Simulation summary

Formula & Space group & Method & Result \\
\hline
MgTiPdAu & F-43m & DFT (r2SCAN) & bare conduction-electron plasma energy E$_{p}$ 4.86 eV; lowest-energy plasmon 10.43 eV; −Re(ε)/Im(ε) at a wavelength of 633 nm 0.06; total solar absorptance of an opaque surface 42 %; visible light transmission (VLT) through a 10 nm film 35 %; average interband dielectric loss factor ε″ over the 800–2500 nm band 25 \\
Al3 Cu8 Y3 & No. 71 & DFT (r2SCAN) & bare conduction-electron plasma energy E$_{p}$ 4.05 eV; smallest eigenvalue of the unscreened plasma frequency tensor 3.38 eV; lowest-energy plasmon 13.49 eV; −Re(ε)/Im(ε) at a wavelength of 633 nm 0.83; total solar absorptance of an opaque surface 32 %; visible light transmission (VLT) through a 10 nm film 33 % \\